{"compound": "polar orthorhombic (Pca21) ZrO2 with La on 6.25% of the cation sites and Nb on 6.25% of the cation sites", "system": "in-plane cell vectors of the polar phase's (001) plane scaled by -2% biaxial strain, own orientation of lowest energy, one special quasi-random Zr28La2Nb2O64 cell", "method": "r2SCAN+rVV10", "Bader charge of La (average) [e]": 2.15, "Bader charge of Zr (average) [e]": 2.69, "Bader charge of Nb (average) [e]": 2.87, "Bader charge of O (average) [e]": -1.33}
{"compound": "antipolar ZrO2 (orthorhombic, Pbca, No. 61) with site occupancies of 6.25% La (cation) and 3.12% F (anion)", "system": "stress-free, Zr30La2O62F2 SQS supercell, one configuration", "method": "r2SCAN+rVV10", "Bader charge of La (average) [e]": 2.17, "Bader charge of Zr (average) [e]": 2.69, "Bader charge of O (average) [e]": -1.34, "Bader charge of F (average) [e]": -0.81}
{"compound": "antipolar Pbca phase of Hf0.5Zr0.5O2 with La substituted on 12.5% of the cation sites and 3.12% of the O sites vacant for charge compensation", "system": "in-plane cell vectors of the polar phase's (111) plane scaled by -2% biaxial strain, own orientation of lowest energy, one special quasi-random Hf14Zr14La4O62 cell", "method": "r2SCAN+rVV10", "Bader charge of La (average) [e]": 2.14, "Bader charge of Hf (average) [e]": 2.71, "Bader charge of Zr (average) [e]": 2.67, "Bader charge of O (average) [e]": -1.35}
{"compound": "ZrO2 in the antipolar Pbca structure, dual-substituted on the cation sublattice with 6.25% La and 6.25% Ta", "system": "in-plane cell vectors of the polar phase's (001) plane scaled by +2% biaxial strain, own orientation of lowest energy, one special quasi-random Zr28La2Ta2O64 cell", "method": "r2SCAN+rVV10", "Bader charge of La (average) [e]": 2.16, "Bader charge of Zr (average) [e]": 2.69, "Bader charge of Ta (average) [e]": 3.03, "Bader charge of O (average) [e]": -1.34}